Computed values

Hf$_{2}$N$_{2}$S (01$\bar{1}$1) [P$\bar{3}$m1] on zirconia (001) [P4$_{2}$/nmc], fit 2 | r²SCAN+rVV10 | W$_{sep}$ 2.07 J/m² | minimum distance across the interface d$_{min}$ 2.12 Å | interfacial dipole -0.0698 eV
a-Nb$_{2}$Si$_{2}$O$_{9}$–4H-SiC interface | dielectric-dependent PBE0 (remark: a learned potential made the glass) | calculated insulator band gap 6.69 eV